Task: estimate the LAK on r2SCAN geometries result for an O atom (bonded to 1 In and 2 Ga; 3.86 Å from the defect) at an O vacancy (charge +2; the missing O was bonded to 3 In and 1 Zn; nearest metals In at 2.2 Å, In at 2.4 Å, In at 2.8 Å, In at 3.3 Å and Zn at 3.5 Å) in amorphous InGaZnO4 of low density (5.53 g/cm³) (remark: such values missed their lab check; a learned potential made the glass; includes a lasting rearrangement of the glass).
Answer: quadrupole coupling C_Q of ¹⁷O 5.93 MHz

Q: What does r2SCAN+rVV10 give for the etch step (*Ge)2(*GeH)SiH + HF(g) → (*Ge)(*GeH)SiHF + *GeH (HF breaking the Si-Ge back bond) on Si0.5Ge0.5(100)-(2×1), with one H on each dimer atom (at the Si that starts bonded to H at 1.49, Ge at 2.38, Ge at 2.39 and Ge at 2.45 Å, whose 2.39 Å bond breaks, 1.22 nm² cell) (remark: its k-points omit Γ, so the gap may be too wide; one random arrangement of the alloy)?
A: The highest occupied level of the slab (before the step, relative to vacuum) is -5.06 eV and the lowest unoccupied level of the slab (before the step, relative to vacuum) is -3.38 eV.

Q: What does rev-vdW-DF2 give for one V atom on a free-standing trigonal-prismatic (1H) NbS2 monolayer lacking one S atom in the upper face and the S atom directly beneath it (where it lands, in a periodic sheet of 46 atoms)?
A: The work function (on the atom's side) is 5.68 eV.

Q: What does scalar-relativistic r2SCAN give for an isolated system of one neutral sodium atom and one neutral bismuth atom (lowest electronic state found)?
A: The highest occupied orbital energy (0.25 Å apart) is -2.64 eV, the highest occupied orbital energy (0.3 Å apart) is -3.64 eV, the highest occupied orbital energy (0.35 Å apart) is -5.84 eV, the highest occupied orbital energy (0.4 Å apart) is -6.75 eV, the highest occupied orbital energy (0.45 Å apart) is -6.16 eV and the highest occupied orbital energy (0.5 Å apart) is -5.53 eV.

Q: What does r2SCAN+rVV10 give for the band of the Si-O stretch of OH bonded to Si (mixed with the motion of the slab's own bonds; one mode per cell) at the reacting site before the step O-H* + HfCl4 → O-HfCl3* + HCl on dried amorphous SiO2 slab with a free OH coverage of 1.4 per nm² and strained Si exposed at the surface (1.5 nm² cell) (remark: such values missed their lab check in r2SCAN+rVV10; one small patch, and a learned potential made the glass)?
A: The harmonic wavenumber is 955 cm-1 and the harmonic wavenumber with D in place of H is 933 cm-1.

Task: estimate the scalar-relativistic r2SCAN result for an isolated system of one neutral lithium atom and one neutral cadmium atom (lowest electronic state found, positive if the Cd end is positive).
Answer: dipole moment (1.4 Å apart) -2.45 D, dipole moment (1.5 Å apart) -2.42 D, dipole moment (1.6 Å apart) -2.41 D, dipole moment (1.8 Å apart) -2.45 D, dipole moment (2 Å apart) -0.12 D and dipole moment (2.2 Å apart) -0.54 D

Q: What does RPBE on r2SCAN geometries give for an extra Be atom in amorphous Ta36Si14N50 (relaxed from the largest voids, mean over sites) (remark: the same calculation in r2SCAN missed its lab check; a learned potential made the glass; some hops end in hardly any well; the glass settled further at some sites; single hops understate the barrier to diffusion)?
A: The barrier of the easiest single hop is 0.83 eV and the solution energy at the easiest hop's saddle (against bulk Be) is 0.46 eV.

Task: estimate the RPBE//r2SCAN+rVV10 result for the reaction N2H4 → NH2* + NH2* (dissociative adsorption) on unpassivated Ru(0001) surface (1.01 nm² cell) (remark: r2SCAN+rVV10 missed its lab check on barriers).
Answer: activation barrier (from the adsorbed state) 0.29 eV, transition-state energy (relative to the separated reactants) -0.47 eV and reverse barrier 1.84 eV

Q: What does r2SCAN+rVV10 give for the etch step (*Si)SiF3 + HCl(g) → *SiH + SiClF3(g) (HCl breaking the last Si-Si back bond; once the site has reacted with 2 HF) on Si(111), with one H on each top Si atom (1.15 nm² cell) (remark: this method missed its lab check on barriers; a higher saddle may lie on the way; other bonds change too)?
A: The activation barrier (from the adsorbed state) is 1.75 eV, the transition-state energy (relative to the separated reactants) is 1.56 eV and the reverse barrier (from the adsorbed products) is 2.18 eV.

Q: What does PBEsol + Landauer transport give for Mn at the Σ3 (112)[1-10] coherent twin boundary in bcc Mo (substituting for Mo, 2.74 solute atoms per nm²) (remark: the same calculation in r2SCAN missed its lab check on pure metals' clean boundaries; the functionals differ widely on the added resistance; what a magnetic solute adds depends strongly on the functional; the functionals differ on the solute's moment; may not be converged)?
A: The specific resistance of one spin channel alone (spin up) is 1.52 fΩ m² and the specific resistance of one spin channel alone (spin down) is 1.34 fΩ m².

Q: What does r2SCAN + SOC give for triclinic CsHg in P-1, no. 2 (r2SCAN structure, axes a < b < c)?
A: The product ρλ of resistivity and mean free path (constant mean free path, from the conductivity's mean over directions) is 54.7 ×10⁻¹⁶ Ω m².

Q: What does r2SCAN+rVV10 give for a single Ni adatom on free-standing pristine monolayer 1H-MoS2 under 2% biaxial tensile strain (where it lands, in a periodic sheet of 81 atoms)?
A: The highest filled level relative to the vacuum (on the atom's side) is -5.72 eV and the lowest empty level relative to the vacuum (on the atom's side) is -4.56 eV.

Q: What does PBE0-D3(BJ) on r2SCAN+rVV10 geometries give for the reaction Si-N + H2O → Si-OH + H-N of one molecule with one Si-N bond in amorphous SiBCN (hydrogen content 8 at.%, cell composition Si28B24N54C8H10) (at the bond with the lowest transition state found) (remark: barely checked against measurements; the glass is a bond-switching model; this glass's gap and easiest reactions may be those of defects; probably about 0.2 eV too low, to judge by coupled cluster on molecules; the molecule may have easier ways to react)?
A: The activation barrier (from the molecule's lowest state beside the bond) is 0.23 eV.

Task: estimate the r2SCAN + SOC + Boltzmann transport result for CrB-type NbB in Cmcm, no. 63 (remark: the same calculation in r2SCAN missed its lab check).
Answer: phonon-limited resistivity at 295 K (along a) 12.9 μΩ cm, phonon-limited resistivity at 295 K (along b) 8.94 μΩ cm, phonon-limited resistivity at 295 K (along c) 8.48 μΩ cm and phonon-limited resistivity at 295 K (averaged over directions) 9.75 μΩ cm

Q: What does r2SCAN+rVV10 give for a free-standing (0001) film of 10 cation layers cut from wurtzite (P63mc) GaN (bare) (remark: not checked against measurements; the relaxation didn't fully converge)?
A: The mean bond length in cation layer 7 (counted from the polarization's positive face) is 1.945 Å, the mean bond length in cation layer 8 (counted from the polarization's positive face) is 1.944 Å, the mean bond length in cation layer 9 (counted from the polarization's positive face) is 1.934 Å and the mean bond length in cation layer 10 (counted from the polarization's positive face) is 1.896 Å.

Q: What does LAK + Landauer transport give for the hcp Ru(0001) / 2 atomic planes of bcc Ta(110) / hcp Ru(0001) junction (listed from the bottom up, matched at 11:9:11 surface cells, strained by up to 0.1%, each crystal's close-packed rows turned from the last one's by 5° then 5°) (remark: the same calculation in r2SCAN missed its lab check on sharp joins of pure metals; an idealized interface)?
A: The specific resistance is 1.50 fΩ m², the mean electron reflection probability is 71.8 % and the Landauer conductance per area is 0.4777 ×10¹⁵ S/m².